Compound  System  Theory  Remark  Result
Ruddlesden-Popper Sr3Ti2O7 with 2 La and 2 Na substituting for Sr per 2 formula units  lowest arrangement found, stress-free, space group Cc, the ideal Ruddlesden-Popper cell's axes a ≤ b, single domain at 0 K and fixed strain  GGA-PBEsol  the same calculation in r2SCAN+rVV10 missed its lab check; the cell is polar, so this may be a frozen ferroelectric's response  effective dielectric constant along the b axis over a ±1 MV/cm field range 83.4; field-induced polarization at 1 MV/cm along the b axis, for the stiffer field polarity 6.79 μC/cm²; W_st (1 MV/cm, E ∥ b, stiffer sense) 3.24 J/cm³; electric-field-induced polarisation under 1 MV/cm in the more polarisable sense of the b axis 7.81 μC/cm²; volumetric capacitive energy density at 1 MV cm⁻¹ along b, for the field sign giving the larger induced polarization 3.85 J/cm³
crystalline InGaZnO4 (R3m) at a substitutional H doping level of 1.4×10²¹/cm³ (O-site fraction 2.78%)  crystal with Ga and Zn in separate layers, periodic array of neutral dopants, site beside 1 Ga and 3 Zn, at the undoped r2SCAN lattice, site symmetry m, no spin-orbit coupling  LAK on r2SCAN geometries  not checked against measurements  theoretical energy gap of the pure host crystal 1.981 eV